DFT results

Crystal, Space group, Method, Electron effective mass m* [mₑ]
SnCl2F, I4/mmm, PBEsol+D3(BJ), 0.24